Calculated properties

optB88-vdW on rev-vdW-DF2 geometries run on uncoated Cu2O(111) substrate, ordered monolayer of the thiol C11H24OS (R-SH → RS* + H*, R = 11-hydroxyundecyl, H* on a surface anion) (remark: not checked against measurements; a non-stoichiometric surface may be more stable; a small difference, which magnifies errors; at one density or more, the molecules pull a cation off the surface, and may etch it; at one density or more, includes a rearrangement of the surface) finished: grafting energy per additional molecule between grafting densities of 3.23 and 4.84 nm⁻² (negative = favourable) = -3.3 eV
LDA run on rutile-type TiO2, (101)-oriented film fully strained on RuO2, P21/c symmetry, axes of the ideal rutile cell, monodomain at 0 K and fixed strain (remark: the same calculation in r2SCAN+rVV10 missed its lab check; undoped rutile TiO2 comes out much too soft) finished: cross-plane relative permittivity εr from the D–E chord between ±1 MV/cm = 218, induced OOP polarization at a bias field of 1 MV/cm = 19.24 μC/cm2, out-of-plane Wst at 1 MV/cm = 8.93 J/cm³
harmonic transition-state theory on r2SCAN+rVV10//rev-vdW-DF2 run on the reaction CH2CHC* → CHCHC* + H* on Sc/Si-terminated ScSi(010) (axes c < a < b) (remark: the same calculation in rev-vdW-DF2 missed its lab check on barriers) finished: 200 °C forward rate constant, log10(k/s⁻¹) = 4.4, 300 °C forward rate constant, log10(k/s⁻¹) = 5.8, 400 °C forward rate constant, log10(k/s⁻¹) = 6.8, lg(k_rev/s⁻¹) at 300 °C, site-normalised, unit coverages = 3.1
PBEsol (partly with r2SCAN force constants) + T-matrix and Boltzmann transport run on AlAs, P substituting for As, charge state 0, 1×10²⁰ defects per cm³ (remark: the same calculation in r2SCAN missed its lab check) finished: mean phonon-defect scattering rate τ⁻¹ at a frequency of 0.5 THz = 0.0070 ns⁻¹, mean phonon-defect scattering rate τ⁻¹ at a frequency of 1 THz = 0.12 ns⁻¹, mean phonon-defect scattering rate τ⁻¹ at a frequency of 1.5 THz = 0.73 ns⁻¹, mean phonon-defect scattering rate τ⁻¹ at a frequency of 2 THz = 3.6 ns⁻¹, mean phonon-defect scattering rate τ⁻¹ at a frequency of 3 THz = 34 ns⁻¹, mean phonon-defect scattering rate τ⁻¹ at a frequency of 4 THz = 78 ns⁻¹
HSE06 run on monoclinic O2Zr (P2_1/c), Zr self-interstitial, charge -1, spin 1/2, about C1 symmetry, nucleus: Zr with 7 O at 2.04 to 2.29 Å, 3.37 Å from the atom with the most spin (remark: not checked against measurements) finished: quadrupolar coupling constant of ⁹¹Zr = -28.3 MHz, quadrupolar asymmetry parameter ηQ = 0.57
CCSD(T)//ωB97X-D3(BJ) run on electron-attachment-induced fragmentation of vapor-phase GeH(NH2) into Ge(NH2)⁻ and neutral H (remark: not checked against measurements) finished: 0 K thermochemical threshold energy = 2.72 eV
HSE06 (relaxed in HSE06) run on V_O in a-In-Ga-Zn-O (In:Ga:Zn = 3:1:1), 168-atom model no. 7, EF = E_CBM, chemical potential from ½O2 (remark: a learned potential made the glass; not checked against measurements) finished: E_f at the most stable site (q = +2) = 1.66 eV, E_f at the most stable site (q = 0) = 2.37 eV
HSE06 run on rutile O2Ti (P4_2/mnm), Mg substituting for Ti, charge -1, spin 1/2, about Cs symmetry, nucleus: O with 1 Mg at 2.08 Å and 2 Ti at 2.08 to 2.10 Å, with the most spin (remark: this charge is never the stable one) finished: p-projected spin magnetization within the atom's PAW sphere = 0.707 electrons
RPBE on r2SCAN geometries run on Ir (Fm-3m), substitutional Ag dopant (remark: not checked against measurements) finished: heat of solution of Ag from bulk silver = 1.51 eV
a collision-limit estimate on ωB97M(2)//PBE0-D3(BJ) run on gas-phase reaction Fe(CO)4(PEt3) → Fe(CO)3(PEt3) + CO (remark: not checked against measurements; the functionals disagree widely; far from the other functionals; a ground state's spin is unsure) finished: log10 of an upper bound on the high-pressure rate constant in s⁻¹ at 200 °C = -12.6, log10 of an upper bound on the high-pressure rate constant in s⁻¹ at 300 °C = -6.9, log10 of an upper bound on the high-pressure rate constant in s⁻¹ at 400 °C = -2.9
scalar-relativistic CCSD(T) run on isolated neutral Na–P diatomic system, lowest state found, classical two-body scattering using the repulsive portion of V(R), COM collision energy (remark: not checked against measurements) finished: diffusion cross section at 100 eV = 2.39 Å², diffusion cross section at 300 eV = 1.34 Å², diffusion cross section at 1000 eV = 0.593 Å², diffusion cross section at 3000 eV = 0.234 Å²
r2SCAN run on lutetium-doped GaN, hexagonal BN-like polymorph with planarity enforced, 16.7% cation-site doping, in-plane cell vectors of the wurtzite phase's (0001) plane scaled by -3% biaxial strain, one special quasi-random Ga40Lu8N48 cell (remark: not checked against measurements) finished: energy referenced to the wurtzite film = 554.9 meV per formula unit
a collision-limit estimate on CCSD(T)//PBE0-D3(BJ) run on gas-phase reaction [In(OH)]2 → 2 In(OH) (remark: not checked against measurements) finished: log10 of an upper bound on the high-pressure rate constant in s⁻¹ at 200 °C = 1.2, log10 of an upper bound on the high-pressure rate constant in s⁻¹ at 300 °C = 4.0, log10 of an upper bound on the high-pressure rate constant in s⁻¹ at 400 °C = 6.0
r2SCAN ΔSCF on r2SCAN+rVV10 geometries run on dried amorphous SiO2, with strained, exposed Si and 1.4 free OH per nm², C atom (bonded to H, N and C, and to Si of the surface) of intact adsorbed pyrrole, coverage 0.69 per nm² (remark: not checked against measurements; one small patch, and a learned potential made the glass; the surface is metastable, as it has a lower form) finished: core-level C 1s binding-energy shift (relative to C bonded to H, N and C in gaseous pyrrole) = 1.33 eV, initial-state part of the C 1s shift (relative to C bonded to H, N and C in gaseous pyrrole) = 2.02 eV, final-state (screening) part of the C 1s shift (relative to C bonded to H, N and C in gaseous pyrrole) = -0.69 eV
rev-vdW-DF2 with HSE06 band edges run on 4H-CSi, Pd interstitial, μi = μi(pure element) for every species (remark: a lower state may be missing; not checked against measurements) finished: formation energy for EF in the middle of the band gap = 7.52 eV, preferred defect charge q with the electron chemical potential at mid-gap = 0.00 e
ωB97M-V/SMD//B3LYP-D4 with no outer waters run on [Fe(C6H4NO2)(H2O)4]²⁺(aq), octahedral, sextet, ligand bound by 1 carboxyl O and 1 ring N; ligand, in any protonation state: picolinate finished: Fe–ligand Wiberg bond order (carboxyl O donor) = 0.42, Fe–N(ring) Wiberg bond index = 0.29, lowest Fe–OH2 Wiberg bond index = 0.22, maximum iron–water bond order (Wiberg) = 0.24
transition-state theory on r2SCAN+rVV10 run on hydrogenated amorphous silicon carbonitride (SiCN:H) with 39% H (modelled as Si36N22C28H54), reaction Si-CH3 + NH3 → Si-NH2 + CH4 of one molecule with one Si-CH3 bond, at one 1.87 Å bond picked for a low transition state, with the attacked Si bonded to 2 N and 2 C, and the leaving C to 3 H and 1 Si at angles of 109°, 110° and 114° to the bond (remark: not checked against measurements; the glass is a bond-switching model; no tunnelling or back reaction) finished: log₁₀(k0/s⁻¹) at 25 °C, with the zero-point term absorbed into the prefactor k0 = 13.6, log10 of the reaction rate constant k in s⁻¹ at 400 °C, starting from the molecular precursor state beside the bond = -1.0, log10 of the reaction rate per bond in s⁻¹ at 400 °C, in equilibrium with the gas at 1 bar = -5.8, log₁₀(k0/s⁻¹) at 400 °C, with the zero-point term absorbed into the prefactor k0 = 12.5, log10 of the reaction rate constant k in s⁻¹ at 900 °C, starting from the molecular precursor state beside the bond = 4.4, log10 of the reaction rate per bond in s⁻¹ at 900 °C, in equilibrium with the gas at 1 bar = -0.8
ωB97M-V/SMD//B3LYP-D4 with no outer waters run on aqueous species WO2(HPO4)(OH)(H2O)2⁻, distorted octahedral, singlet, ligand bound by 1 phosphoryl O, protonated at phosphoryl O; ligand, in any protonation state: phosphate finished: Wiberg bond order from W to the ligand's phosphoryl O = 0.63, Wiberg bond index (WBI) of the W–oxo bond = 1.66, W–OH Wiberg bond index = 0.79, lowest W–OH2 Wiberg bond index = 0.21, maximum tungsten–water bond order (Wiberg) = 0.24
r2SCAN + dilute-defect thermodynamics run on Re2Al (I4/mmm), Al on Re's site (remark: not checked against measurements) finished: E_f^eff (300 °C, stoichiometric) = 1.39 eV, effective defect formation energy E_f,eff from the local Arrhenius slope of concentration at 300 °C, off-stoichiometric with 0.2 at.% excess Al = 0.00 eV, effective defect formation energy E_f,eff from the local Arrhenius slope of concentration at 300 °C, off-stoichiometric with 0.2 at.% excess Re = 2.77 eV
r2SCAN run on CsCl-type RuAl Σ3 (111)[1-10] symmetric tilt boundary with Ni replacing Ru, 3.24 solute atoms/nm² (remark: the solute's site lies off the boundary plane) finished: closest Ni-Ru approach = 2.34 Å, closest Ni-Al approach = 2.46 Å, net atomic charge of the Ni solute from Bader analysis = -1.26 e, normal expansion relative to the clean grain boundary = -0.07 Å
r2SCAN-D4//ωB97X-D3(BJ) run on bond scission in a free AcOH molecule to form HOCO and CH3, parent molecule: acetic acid (remark: not checked against measurements) finished: bond dissociation energy at 0 K = 3.77 eV
B2GP-PLYP-D3(BJ)//ωB97X-D3(BJ) run on gas-phase dissociative ionization e⁻ + Hf(vinyl)(OMe)3 → Hf(vinyl)(OMe)2⁺ + OCH3 + 2 e⁻ (remark: not checked against measurements) finished: 0 K thermochemical threshold energy = 11.05 eV
non-spin-polarized r2SCAN+rVV10//rev-vdW-DF2 in VASP run on SiH2F2 dissociation into SiHF2 and H on PtSi(011) (remark: the same calculation in rev-vdW-DF2 missed its lab check; these minima needn't be the lowest) finished: Ea,fwd (from the adjacent pre-TS minimum) = 0.225 eV, barrier of the reverse reaction from the nearest minimum on the product side of the transition state = 1.821 eV
scalar-relativistic r2SCAN run on isolated neutral Xe–Ir diatomic system, lowest-energy spin-unrestricted solution found finished: total spin squared ⟨S²⟩ at an interatomic distance of 0.9 Å = 0.75, total spin squared ⟨S²⟩ at an interatomic distance of 1 Å = 0.75, total spin squared ⟨S²⟩ at an interatomic distance of 1.1 Å = 0.75, total spin squared ⟨S²⟩ at an interatomic distance of 1.2 Å = 0.75, total spin squared ⟨S²⟩ at an interatomic distance of 1.3 Å = 0.75, total spin squared ⟨S²⟩ at an interatomic distance of 1.4 Å = 0.76
r2SCAN run on a-InGaZnO4:O_i, site with a peroxide configuration at q = 0, O–Ga = 1.88 Å and O–Zn = 1.98 Å on one O, O–Zn = 2.02 Å and O–In = 2.45 Å on the other (remark: a learned potential made the glass; not checked against measurements, and a related check on crystals missed; the RPA puts such levels lower in energy; one site in one model; includes a lasting rearrangement of the glass) finished: trap depth Ec − Et (−2/0) = 0.98 eV
ωB97M-V//ωB97X-D3(BJ) run on gaseous Bi(vinyl), name: vinylbismuth finished: Bi(6p) character of the attached electron's orbital at the anion's equilibrium geometry = 90 %, C(2p) character of the attached electron's orbital at the anion's equilibrium geometry = 8 %, √⟨r²⟩ of the excess-electron orbital at the anion's equilibrium structure = 2.2 Å
r2SCAN+rVV10 run on Rh_Pd substitutional impurity in unsupported 2D penta-PdS2 (remark: a lower bound, as the guest's own compounds aren't counted; not checked against measurements) finished: formation energy in charge state 0, S-rich conditions, with Rh in equilibrium with fcc Rh = -0.13 eV, formation energy in charge state 0, Pd-rich conditions, with Rh in equilibrium with fcc Rh = 0.52 eV
RPBE//rev-vdW-DF2 run on reaction Rh(acac)(CO)2* → Rh(CO)2* + acac* on Si-terminated MnP-type RhSi(011) (axes b < a < c), acac: acetylacetonate (remark: this method puts whole depositions too far uphill) finished: reaction energy at infinite separation of the adsorbed species = -0.64 eV
r2SCAN with semicore states run on In-Ga-Zn oxide (amorphous, 2:1:1 metal atomic ratio), O atom (bonded to 3 In and 1 Ga at 1.95 to 2.45 Å), pristine structure from quench run 7 (remark: such values missed their lab check; a learned potential made the glass) finished: ¹⁷O NMR quadrupolar coupling parameter C_Q = 2.73 MHz
BEEF-vdW on rescaled rev-vdW-DF2 geometries run on Sn substituting for one Si atom in the topmost atomic layer of Si-terminated C54 TiSi2(111), lattice parameters a < b < c (remark: the same calculation in rev-vdW-DF2 missed its lab check on pure metals; the clean surface is partly reconstructed) finished: substitution energy E_sub (Sn from solid α-Sn, Si to solid Si) = -0.25 eV, segregation energy ΔE_seg referenced to a like site 4.4 Å beneath the surface (negative values favour this site) = -1.77 eV
HSE06-D3//r2SCAN+rVV10 run on PH3 adsorbed on Ge(100)-(2×1) with one OH and one H per dimer, all OH on the same side of the row, associative (non-dissociative) adsorption at 0.78 nm⁻² (remark: not checked against measurements) finished: Ead (negative values indicate attraction to the surface) = -0.38 eV
r2SCAN run on amorphous In-Zn mixed oxide with a molar In-to-Zn ratio of 1:1, O atom (bonded to 2 In and 2 Zn at 1.97 to 2.25 Å), pristine structure from quench run 1 (remark: such values missed their lab check; a learned potential made the glass) finished: ¹⁷O NMR quadrupolar coupling parameter C_Q = 0.70 MHz, ηQ = 0.10